Relaxed structures from a DFT study of these cases:
- an N vacancy with added 2 H near the interface of SiO2 on the polar faces of Al0.25Ga0.75N
- an N vacancy near the interface of SiO2 on the polar faces of Al0.25Ga0.75N

They can include metastable forms and reference structures, such as a clean host or a free molecule. Learned potentials proposed many of the starting structures, and made any amorphous part.

A periodic cell (Al20Ga59H8N74O73Si33, charge +2, net moment 1 μB), relaxed in r2SCAN:
267
Lattice="11.4786 0 0 -0.4415 11.4701 0 0.8757 -0.6175 24.9292" pbc="T T T"
N 2.268 8.807 0.44
N 8.46 7.149 0.494
N 4.588 11.027 0.569
N 9.366 4.126 0.671
N 6.211 4.864 0.734
N 3.267 5.687 0.696
N 0.126 6.416 0.68
N 5.392 7.899 0.667
N 0.999 3.363 0.832
N 10.714 9.526 0.833
N 7.742 10.293 0.834
N 1.839 0.383 0.865
N 10.337 1.108 0.925
N 7.187 1.871 0.86
N 4.097 2.666 0.947
Ga 7.996 5.374 1.236
Ga 1.888 6.994 1.232
Ga 10.257 7.676 1.21
Ga 4.063 9.264 1.186
Ga 6.752 0.052 1.326
Ga 3.708 0.815 1.276
Ga 11.118 4.668 1.306
Ga 7.181 8.484 1.285
Al 1.011 10.031 1.252
Al 0.555 1.628 1.442
Ga 8.973 2.363 1.385
Ga 2.75 3.947 1.396
Al 4.987 6.141 1.353
Al 9.447 10.825 1.407
Ga 5.875 3.14 1.479
N 7.991 5.408 3.234
N 1.934 6.965 3.233
N 10.232 7.68 3.199
N 7.117 8.448 3.24
N 4.068 9.185 3.208
N 1.057 9.942 3.181
N 6.729 0.052 3.292
N 3.687 0.818 3.273
N 0.582 1.611 3.313
N 8.927 2.371 3.339
N 2.77 3.959 3.34
N 11.128 4.65 3.263
N 4.969 6.176 3.265
N 9.4 10.761 3.291
N 5.868 3.169 3.401
Ga 1.906 0.289 3.828
Ga 0.125 6.438 3.833
Al 5.386 7.943 3.833
Al 2.338 8.711 3.835
Ga 10.733 9.462 3.822
Ga 10.274 1.09 3.896
Ga 7.163 1.839 3.941
Ga 4.083 2.621 3.914
Ga 0.996 3.407 3.913
Ga 9.351 4.174 3.897
Al 6.278 4.933 3.906
Al 3.224 5.704 3.88
Ga 8.467 7.181 3.858
Ga 7.617 10.234 3.876
Ga 4.529 10.978 3.881
N 1.887 0.293 5.791
N 10.257 1.076 5.85
N 6.279 4.914 5.821
N 3.193 5.699 5.799
N 0.139 6.396 5.823
N 8.461 7.198 5.823
N 5.375 7.968 5.757
N 2.352 8.675 5.773
N 10.713 9.466 5.788
N 7.136 1.798 5.894
N 4.077 2.611 5.875
N 0.962 3.409 5.857
N 9.395 4.173 5.86
N 7.567 10.265 5.851
N 4.545 10.956 5.887
Al 6.724 0.047 6.434
Ga 3.641 0.812 6.406
Ga 0.566 1.591 6.396
Ga 8.917 2.368 6.426
Ga 2.745 3.907 6.448
Al 11.138 4.645 6.421
Al 1.878 6.917 6.377
Ga 10.247 7.677 6.387
Al 4.085 9.178 6.379
Ga 1.009 9.972 6.371
Ga 9.367 10.74 6.397
Ga 5.852 3.134 6.496
Ga 8.034 5.419 6.493
Ga 4.966 6.192 6.476
Ga 7.128 8.464 6.464
N 0.6 1.545 8.345
N 11.138 4.598 8.32
N 1.881 6.877 8.293
N 10.206 7.684 8.339
N 4.112 9.139 8.316
N 6.688 0.06 8.366
N 3.608 0.832 8.408
N 8.896 2.352 8.368
N 2.787 3.843 8.415
N 1.012 10.015 8.352
N 9.355 10.732 8.366
N 5.826 3.155 8.498
N 7.989 5.4 8.465
N 5.015 6.185 8.493
N 7.076 8.45 8.456
Ga 2.314 8.669 8.846
Ga 4.473 10.961 8.751
Al 1.871 0.305 8.915
Ga 10.266 1.094 8.856
Ga 0.06 6.4 8.886
Ga 10.702 9.445 8.901
Al 4.082 2.596 8.984
Ga 0.994 3.337 9.012
Ga 9.37 4.13 9.003
Ga 3.234 5.621 9.022
Ga 7.562 10.25 9.001
Ga 7.163 1.822 9.063
Al 6.284 4.906 9.123
Ga 8.453 7.198 9.078
Al 5.377 7.941 9.121
N 1.835 0.276 10.839
N 10.264 1.116 10.77
N 11.554 6.436 10.807
N 2.261 8.596 10.81
N 4.087 2.584 10.868
N 9.415 4.093 10.943
N 10.72 9.464 10.9
O 4.315 10.732 10.88
N 0.97 3.238 10.984
N 3.162 5.661 11.037
N 8.458 7.23 11.031
N 7.601 10.328 10.959
N 7.266 1.862 11.057
N 6.296 4.899 11.109
N 5.303 8.02 11.115
H 5.264 10.855 11.063
Al 1.788 6.857 11.18
Ga 9.43 10.788 11.182
Ga 1.013 9.947 11.29
Al 0.477 1.467 11.502
Al 9.057 2.373 11.518
Ga 5.84 3.065 11.531
Ga 11.19 4.642 11.51
Ga 3.475 0.897 11.587
Ga 2.711 3.837 11.687
Ga 8.146 5.403 11.69
Ga 10.257 7.677 11.695
Ga 7.165 8.539 11.692
Al 3.83 9.069 11.693
Ga 4.949 6.166 11.823
Ga 7.385 0.351 12.269
O 11.619 0.781 13.077
H 4.736 1.529 13.148
O 9.174 1.825 13.19
H 2.8 3.716 13.205
O 11.49 5.204 13.214
H 10.509 7.897 13.191
O 2.904 9.418 13.163
O 5.487 2.155 13.328
O 8.81 5.38 13.372
O 7.355 8.94 13.481
O 5.003 6.14 13.649
Si 10.3 0.939 14.013
Si 7.521 10.397 14.12
Si 10.204 5.315 14.184
O 9.086 10.936 14.159
Si 3.163 9.402 14.795
O 6.601 3.675 14.919
O 4.156 10.68 14.934
Si 5.42 2.591 14.963
O 10.25 3.996 15.115
Si 4.362 6.478 15.101
O 3.89 8.019 15.101
O 3.902 3.025 15.168
O 10.292 6.583 15.216
O 3.052 5.502 15.302
O 10.801 1.525 15.424
O 6.729 10.607 15.496
O 1.291 3.396 15.62
O 1.911 9.532 15.806
O 5.791 1.323 15.861
Si 11.217 3.021 15.947
Si 2.777 3.997 15.853
Si 5.724 -0.292 15.979
O 8.003 5.646 16.023
Si 7.393 4.159 16.255
O 5.336 6.409 16.412
Si 9.173 6.748 16.366
O 8.773 8.33 16.499
O 11.001 9.762 16.695
O 8.388 3.005 16.769
Si 1.044 9.448 17.193
O 3.096 3.945 17.407
O 6.23 4.219 17.391
Si 9.554 9.47 17.375
O 4.874 10.66 17.426
O 10.848 3.11 17.531
O 8.634 10.789 17.616
Si 5.801 5.725 17.829
O 9.691 6.313 17.834
O 1.121 7.997 17.954
Si 9.321 2.986 18.112
O 1.548 10.592 18.248
O 7.123 6.308 18.603
Si 3.242 4.703 18.813
O 4.553 5.665 18.836
O 9.118 1.613 18.91
O 9.919 8.956 18.869
Si 5.448 -0.357 18.99
Si 8.567 0.1 18.977
O 1.949 5.642 19.011
Si 8.65 5.83 18.991
O 6.981 0.086 19.143
O 8.847 4.215 19.064
O 4.55 0.977 19.192
Si 1.478 7.155 19.321
Si 1.753 -0.312 19.768
O 3.439 3.495 19.843
O 4.57 9.809 19.86
O 2.121 1.251 19.951
O 2.713 7.921 20.016
Si 3.599 1.919 20.129
Si 10.018 9.872 20.213
O 11.258 10.897 20.174
O 8.709 10.804 20.281
O 9.063 6.509 20.381
O 11.708 6.958 20.353
Si 3.357 9.201 20.759
O 2.238 10.37 20.834
Si 10.322 7.174 21.147
O 10.136 8.767 21.366
O 4.293 1.932 21.581
O 5.789 -0.232 22.064
O 3.672 8.727 22.288
Si 5.224 1.156 22.622
O 10.204 6.493 22.649
O 6.16 8.614 23.136
O 5.348 4.184 23.199
O 1.581 7.275 23.199
O 11.48 4.218 23.275
O 2.738 4.672 23.319
O 6.416 1.924 23.416
O 10.152 1.883 23.374
O 8.772 4.103 23.361
O 7.403 6.233 23.379
O 1.526 0.858 23.49
O 4.663 6.595 23.517
Si 2.688 8.364 23.546
Ga 5.994 10.349 23.492
O 8.178 -0.58 23.559
Ga 1.17 5.543 23.644
O 8.722 8.307 23.553
O 10.316 10.328 23.639
O 4.116 0.583 23.746
Ga 7.008 3.711 23.71
Si 8.96 6.724 23.679
O 1.939 9.824 23.689
Si 10.187 3.431 23.777
Si 4.188 5.056 23.814
Si 6.142 7.21 23.809
Ga 11.256 0.575 23.865
Si 2.681 -0.092 24.028
Si 8.836 9.834 23.988
H 1.902 2.729 24.735
H 11.534 9.004 24.741
H 8.022 1.229 24.763
H 5.085 2.099 24.864

A periodic cell (Al20Ga59H8N74O73Si33, charge +2, net moment 1 μB), relaxed in r2SCAN:
267
Lattice="11.4786 0 0 -0.4415 11.4701 0 0.8757 -0.6175 24.9292" pbc="T T T"
N 2.288 8.803 0.429
N 8.477 7.147 0.482
N 4.604 11.026 0.562
N 9.389 4.123 0.659
N 6.227 4.862 0.73
N 3.284 5.682 0.698
N 0.142 6.411 0.67
N 5.408 7.897 0.668
N 1.86 0.387 0.845
N 7.211 1.873 0.841
N 1.017 3.362 0.822
N 10.737 9.528 0.813
N 7.764 10.288 0.828
N 10.359 1.107 0.907
N 4.117 2.664 0.926
Ga 8.018 5.369 1.218
Ga 1.903 6.993 1.22
Ga 10.28 7.679 1.191
Ga 4.08 9.264 1.181
Al 1.033 10.036 1.234
Ga 6.774 0.056 1.305
Ga 3.725 0.817 1.265
Ga 11.138 4.666 1.302
Ga 7.2 8.481 1.281
Al 0.576 1.627 1.431
Ga 8.997 2.36 1.374
Ga 2.769 3.938 1.388
Al 5.006 6.139 1.351
Al 9.473 10.827 1.391
Ga 5.893 3.133 1.463
N 8.02 5.407 3.216
N 1.951 6.973 3.219
N 10.262 7.689 3.179
N 7.139 8.451 3.248
N 4.091 9.19 3.216
N 1.078 9.954 3.164
N 6.755 0.064 3.269
N 3.704 0.827 3.257
N 0.606 1.614 3.303
N 8.952 2.373 3.328
N 2.79 3.955 3.33
N 11.152 4.654 3.26
N 4.991 6.182 3.273
N 9.431 10.769 3.274
N 5.888 3.165 3.383
Ga 1.93 0.296 3.831
Ga 0.145 6.445 3.827
Ga 8.507 7.177 3.83
Al 5.407 7.951 3.836
Al 2.348 8.721 3.819
Ga 10.76 9.471 3.814
Ga 7.648 10.257 3.848
Ga 10.302 1.096 3.894
Ga 7.19 1.845 3.936
Ga 4.105 2.622 3.913
Ga 1.016 3.405 3.912
Ga 9.377 4.172 3.893
Al 6.311 4.922 3.878
Al 3.23 5.705 3.855
Ga 4.555 11.003 3.86
N 1.917 0.308 5.795
N 10.289 1.091 5.845
N 6.32 4.898 5.79
N 3.19 5.7 5.771
N 0.165 6.411 5.818
N 8.518 7.191 5.791
N 5.395 7.98 5.819
N 2.356 8.694 5.752
N 10.741 9.481 5.778
N 7.606 10.299 5.819
N 7.168 1.807 5.887
N 4.101 2.618 5.875
N 0.98 3.413 5.856
N 9.42 4.177 5.855
N 4.574 10.992 5.851
Al 4.065 9.25 6.314
Al 6.749 0.062 6.436
Ga 3.668 0.822 6.438
Ga 0.591 1.596 6.42
Ga 8.946 2.371 6.44
Ga 2.759 3.905 6.446
Al 11.161 4.659 6.417
Ga 4.969 6.122 6.371
Al 1.898 6.938 6.373
Ga 10.289 7.7 6.401
Ga 7.236 8.496 6.364
Ga 1.022 9.997 6.393
Ga 9.408 10.76 6.405
Ga 5.879 3.126 6.508
Ga 8.065 5.423 6.484
N 11.159 4.632 8.31
N 1.914 6.914 8.292
N 4.112 9.204 8.254
N 6.725 0.069 8.355
N 3.647 0.837 8.44
N 0.627 1.555 8.372
N 8.924 2.359 8.381
N 2.808 3.863 8.406
N 5.029 6.163 8.414
N 10.242 7.724 8.357
Al 5.424 7.941 8.429
N 7.157 8.461 8.361
N 1.04 10.047 8.37
N 9.394 10.745 8.358
N 5.844 3.168 8.503
N 8.008 5.417 8.453
Ga 10.288 1.091 8.898
Ga 0.088 6.428 8.894
Ga 2.339 8.711 8.866
Ga 4.532 10.991 8.857
Al 1.909 0.327 8.989
Al 4.095 2.613 9.011
Ga 1.008 3.363 9.005
Ga 9.394 4.145 8.996
Ga 3.25 5.642 9.011
Ga 10.739 9.489 8.978
Ga 7.605 10.256 9.003
Ga 7.184 1.826 9.1
Al 6.306 4.92 9.126
Ga 8.49 7.207 9.081
N 10.264 1.113 10.817
N 0.124 6.483 10.818
N 2.336 8.658 10.813
N 1.873 0.328 10.914
N 4.068 2.651 10.887
N 9.437 4.124 10.927
N 7.597 10.249 10.902
O 4.558 10.658 10.887
N 0.967 3.293 10.957
N 3.196 5.706 11.015
N 8.484 7.228 11.03
N 10.761 9.531 10.982
N 7.272 1.938 11.065
N 6.288 4.96 11.098
H 5.538 10.689 11.051
Al 1.841 6.92 11.151
Ga 9.35 10.798 11.284
Al 0.488 1.528 11.505
Al 9.052 2.398 11.486
Ga 5.822 3.116 11.548
Ga 11.199 4.686 11.51
Ga 1.077 10.001 11.451
Ga 2.694 3.888 11.67
Ga 8.151 5.409 11.682
Ga 10.294 7.719 11.703
Ga 7.26 8.574 11.731
Ga 3.504 1.039 11.791
Al 3.802 9.217 11.809
Ga 4.921 6.097 11.943
N 5.289 8.062 11.969
Ga 7.165 0.86 12.724
H 5.432 8.062 12.991
O 2.629 9.631 13.144
O 11.62 1.099 13.152
O 9.063 1.939 13.216
O 5.635 2.059 13.198
H 2.713 3.834 13.191
O 11.424 5.211 13.23
H 10.49 7.872 13.214
O 8.74 5.322 13.386
O 7.478 9.019 13.505
O 4.954 5.836 13.756
Si 10.257 1.079 14.011
O 9.135 11.025 13.996
Si 7.555 10.501 14.084
Si 10.138 5.308 14.197
O 3.606 7.831 14.721
Si 3.05 9.34 14.74
Si 5.362 2.485 14.784
O 6.515 3.605 14.927
O 4.29 10.373 14.865
O 3.838 2.939 15.032
Si 4.201 6.358 15.091
O 10.228 4.027 15.174
O 10.18 6.597 15.206
O 2.915 5.387 15.359
O 10.634 1.538 15.501
O 6.819 10.628 15.515
O 5.673 1.206 15.707
O 1.233 3.262 15.699
Si 2.738 3.847 15.846
Si 5.745 -0.393 15.919
O 1.922 9.516 15.862
Si 11.135 3.012 16.022
O 7.865 5.668 15.991
Si 7.268 4.167 16.238
O 5.129 6.517 16.436
Si 9.056 6.747 16.352
O 8.697 8.337 16.519
O 10.964 9.724 16.672
O 8.282 3.049 16.799
Si 0.993 9.416 17.211
O 3.132 3.803 17.391
O 6.097 4.282 17.352
Si 9.516 9.463 17.373
O 4.847 10.618 17.374
O 10.74 3.126 17.596
O 8.632 10.803 17.628
Si 5.677 5.777 17.812
O 9.568 6.281 17.815
O 1.073 7.955 17.939
Si 9.2 3.008 18.148
O 1.479 10.56 18.267
O 7.007 6.348 18.59
Si 3.182 4.63 18.773
O 4.451 5.647 18.839
Si 5.393 -0.404 18.942
O 8.994 1.624 18.933
O 1.87 5.564 18.918
O 9.903 8.956 18.864
Si 8.514 0.086 18.982
Si 8.528 5.844 18.989
O 6.928 0.012 19.128
O 4.502 0.938 19.142
O 8.708 4.229 19.106
Si 1.426 7.078 19.284
Si 1.705 -0.352 19.793
O 3.37 3.455 19.844
O 4.489 9.768 19.809
O 2.111 1.196 19.999
O 2.667 7.828 19.995
Si 3.585 1.882 20.112
Si 9.98 9.867 20.214
O 11.202 10.913 20.196
O 11.651 6.889 20.313
O 8.661 10.787 20.285
O 8.977 6.542 20.361
Si 3.303 9.125 20.721
O 2.164 10.27 20.832
Si 10.274 7.153 21.112
O 10.128 8.748 21.351
O 4.341 1.916 21.532
O 5.802 -0.256 22.048
O 3.665 8.67 22.246
Si 5.253 1.144 22.592
O 10.177 6.468 22.613
O 6.156 8.605 23.135
O 5.354 4.161 23.206
O 1.574 7.273 23.204
O 11.491 4.218 23.256
O 2.75 4.664 23.322
O 6.447 1.91 23.386
O 10.171 1.878 23.36
O 8.784 4.095 23.36
O 7.405 6.222 23.378
O 1.543 0.848 23.466
O 4.676 6.58 23.517
O 8.725 8.299 23.547
Si 2.702 8.351 23.529
Ga 6.007 10.342 23.483
Ga 1.182 5.536 23.635
O 10.329 10.321 23.625
O 7.75 10.88 23.558
O 4.134 0.594 23.719
Ga 7.022 3.699 23.699
Si 8.962 6.715 23.667
O 1.98 9.821 23.674
Ga 11.275 0.569 23.847
Si 10.205 3.425 23.765
Si 4.201 5.043 23.816
Si 6.15 7.202 23.809
Si 2.706 -0.09 24.008
Si 8.852 9.825 23.981
H 8.049 1.233 24.743
H 1.92 2.731 24.724
H 11.556 9.004 24.721
H 5.096 2.097 24.843

A periodic cell (Al20Ga59H8N74O73Si33, charge +2, net moment 1 μB), relaxed in r2SCAN:
267
Lattice="11.4786 0 0 -0.4415 11.4701 0 0.8757 -0.6175 24.9292" pbc="T T T"
N 2.292 8.798 0.431
N 8.479 7.141 0.49
N 4.607 11.021 0.567
N 9.393 4.116 0.664
N 6.231 4.855 0.736
N 3.288 5.677 0.703
N 0.147 6.406 0.674
N 5.412 7.891 0.673
N 1.864 0.381 0.845
N 7.214 1.867 0.846
N 1.021 3.355 0.825
N 10.741 9.523 0.819
N 7.766 10.281 0.835
N 10.362 1.101 0.914
N 4.121 2.658 0.93
Ga 8.021 5.362 1.224
Ga 1.907 6.989 1.225
Ga 10.284 7.673 1.195
Ga 4.083 9.258 1.186
Al 1.038 10.03 1.239
Ga 6.776 0.05 1.313
Ga 3.728 0.811 1.272
Ga 11.143 4.66 1.306
Ga 7.202 8.476 1.29
Al 0.581 1.62 1.434
Ga 8.999 2.354 1.38
Ga 2.773 3.932 1.392
Al 5.009 6.134 1.356
Al 9.475 10.82 1.399
Ga 5.897 3.126 1.47
N 8.024 5.399 3.221
N 1.955 6.968 3.223
N 10.266 7.682 3.182
N 4.095 9.185 3.218
N 1.083 9.948 3.169
N 6.757 0.057 3.276
N 3.707 0.82 3.26
N 0.611 1.607 3.305
N 8.953 2.365 3.334
N 2.794 3.949 3.333
N 11.155 4.647 3.263
N 4.995 6.177 3.278
N 7.142 8.445 3.258
N 9.433 10.762 3.283
N 5.892 3.157 3.39
Ga 1.934 0.29 3.84
Ga 0.15 6.438 3.83
Ga 8.512 7.17 3.833
Al 5.406 7.947 3.843
Al 2.354 8.716 3.828
Ga 10.766 9.463 3.816
Ga 10.307 1.092 3.896
Ga 7.192 1.836 3.947
Ga 4.108 2.613 3.919
Ga 1.02 3.398 3.916
Ga 9.38 4.163 3.897
Al 6.313 4.916 3.882
Al 3.233 5.698 3.858
Ga 7.648 10.253 3.86
Ga 4.557 10.995 3.869
N 1.92 0.3 5.801
N 10.293 1.085 5.846
N 6.322 4.892 5.793
N 3.193 5.694 5.772
N 0.169 6.404 5.821
N 8.524 7.182 5.795
N 5.394 7.978 5.829
N 2.365 8.689 5.762
N 10.747 9.47 5.778
N 7.606 10.293 5.839
N 7.169 1.794 5.902
N 4.103 2.609 5.877
N 0.983 3.406 5.858
N 9.424 4.165 5.861
N 4.576 10.986 5.853
Al 4.069 9.255 6.344
Ga 0.595 1.588 6.425
Ga 8.95 2.358 6.449
Ga 2.764 3.897 6.445
Al 11.166 4.652 6.419
Ga 4.97 6.118 6.375
Al 1.903 6.933 6.378
Ga 10.296 7.692 6.405
Ga 7.234 8.48 6.357
Ga 1.028 9.989 6.4
Ga 9.421 10.754 6.394
Al 6.734 0.052 6.461
Ga 3.674 0.81 6.458
Ga 5.879 3.119 6.508
Ga 8.068 5.412 6.483
N 11.162 4.627 8.312
N 1.917 6.906 8.293
N 4.121 9.209 8.285
N 6.717 0.049 8.393
N 3.646 0.832 8.433
N 0.622 1.548 8.375
N 8.93 2.345 8.394
N 2.812 3.86 8.401
N 5.033 6.159 8.415
N 10.247 7.716 8.364
Al 5.421 7.939 8.442
N 7.164 8.443 8.363
N 1.04 10.033 8.374
N 9.413 10.736 8.351
N 5.848 3.161 8.501
N 8.012 5.404 8.452
Ga 10.293 1.077 8.917
Ga 0.099 6.421 8.9
Ga 2.345 8.701 8.883
Ga 7.633 10.241 8.909
Al 1.909 0.318 8.99
Al 4.092 2.6 9.003
Ga 1.015 3.358 9
Ga 9.401 4.137 8.996
Ga 3.251 5.635 9.014
Ga 10.746 9.48 8.987
Ga 4.516 10.992 9.012
Ga 7.181 1.82 9.097
Al 6.306 4.915 9.119
Ga 8.499 7.187 9.071
N 10.264 1.109 10.845
N 0.124 6.473 10.828
N 2.32 8.632 10.826
N 1.839 0.316 10.9
N 4.07 2.611 10.871
N 0.976 3.297 10.949
N 9.44 4.124 10.929
N 7.714 10.175 10.853
O 4.281 10.83 10.918
N 3.197 5.685 11.012
N 8.481 7.223 11.024
N 10.757 9.51 11
N 7.273 1.927 11.073
N 6.286 4.963 11.09
H 7.004 10.856 11.114
Al 1.847 6.902 11.174
Ga 1.087 9.991 11.433
Ga 9.45 10.814 11.421
Al 0.521 1.541 11.499
Al 9.049 2.403 11.484
Ga 5.799 3.118 11.513
Ga 11.21 4.675 11.514
Ga 3.594 0.877 11.699
Ga 2.722 3.834 11.667
Ga 8.146 5.395 11.681
Ga 10.299 7.695 11.712
Ga 7.224 8.498 11.728
Al 3.797 9.319 11.754
Ga 4.903 6.104 11.927
N 5.27 8.094 11.919
Ga 7.121 0.978 12.807
H 5.366 8.105 12.948
O 2.644 9.638 13.148
O 11.623 1.191 13.157
O 9.034 1.993 13.235
O 5.649 2.129 13.217
H 2.733 3.849 13.188
O 11.412 5.203 13.237
H 10.451 7.858 13.227
O 8.727 5.342 13.391
O 7.469 9.057 13.458
O 4.963 5.865 13.742
O 9.154 11.048 13.811
Si 10.254 1.135 13.986
Si 7.55 10.539 14.022
Si 10.126 5.303 14.201
O 3.611 7.836 14.739
Si 3.066 9.349 14.734
Si 5.346 2.515 14.809
O 4.33 10.357 14.876
O 6.488 3.639 14.972
O 3.82 2.936 15.057
Si 4.205 6.362 15.086
O 10.205 4.009 15.165
O 10.184 6.583 15.222
O 2.917 5.389 15.343
O 10.6 1.524 15.503
O 6.872 10.679 15.476
O 5.685 1.213 15.691
O 1.214 3.265 15.701
Si 2.718 3.858 15.849
Si 5.781 -0.384 15.91
O 1.939 9.534 15.863
Si 11.118 3.005 16.022
O 7.873 5.668 16.022
Si 7.263 4.174 16.277
O 5.138 6.502 16.433
Si 9.067 6.747 16.372
O 8.714 8.341 16.529
O 10.973 9.737 16.68
O 8.272 3.042 16.818
Si 1.008 9.424 17.209
O 3.111 3.829 17.393
O 6.107 4.288 17.404
Si 9.529 9.468 17.389
O 4.924 10.627 17.375
O 10.733 3.126 17.596
O 8.633 10.802 17.648
Si 5.678 5.791 17.828
O 9.577 6.292 17.838
O 1.079 7.959 17.935
Si 9.197 3.011 18.163
O 1.496 10.561 18.272
O 7.009 6.368 18.604
Si 3.183 4.646 18.781
O 4.442 5.675 18.844
Si 5.419 -0.4 18.948
O 1.868 5.572 18.941
O 9.92 8.962 18.878
Si 8.529 0.091 19.007
O 9.01 1.629 18.953
Si 8.528 5.855 19.005
O 4.513 0.934 19.13
O 8.707 4.238 19.114
O 6.945 0.027 19.174
Si 1.425 7.09 19.289
Si 1.726 -0.342 19.795
O 3.4 3.462 19.837
O 4.506 9.764 19.8
O 2.122 1.211 19.984
O 2.66 7.851 19.997
Si 3.602 1.886 20.102
Si 10.002 9.87 20.23
O 11.228 10.91 20.21
O 11.649 6.898 20.315
O 8.687 10.794 20.305
O 8.976 6.548 20.379
Si 3.318 9.136 20.724
O 2.2 10.301 20.838
Si 10.278 7.156 21.125
O 10.139 8.751 21.367
O 4.356 1.909 21.523
O 5.802 -0.266 22.055
O 3.675 8.668 22.246
Si 5.257 1.138 22.593
O 10.184 6.466 22.624
O 6.161 8.6 23.141
O 5.358 4.154 23.211
O 1.583 7.267 23.204
O 11.494 4.213 23.261
O 2.755 4.658 23.326
O 6.452 1.904 23.386
O 10.174 1.873 23.365
O 8.788 4.09 23.366
O 7.409 6.217 23.383
O 1.543 0.842 23.47
O 4.68 6.575 23.521
Si 2.709 8.346 23.529
Ga 6.01 10.337 23.491
Ga 1.187 5.532 23.64
O 8.729 8.293 23.554
O 10.332 10.316 23.634
O 7.753 10.875 23.563
O 4.133 0.598 23.718
Ga 7.026 3.691 23.705
Si 8.966 6.709 23.676
O 1.987 9.817 23.671
Si 10.208 3.42 23.77
Si 4.205 5.037 23.821
Si 6.154 7.196 23.815
Ga 11.276 0.564 23.855
Si 2.709 -0.095 24.008
Si 8.854 9.82 23.988
H 8.052 1.225 24.749
H 1.923 2.725 24.728
H 11.56 9.001 24.727
H 5.1 2.089 24.847
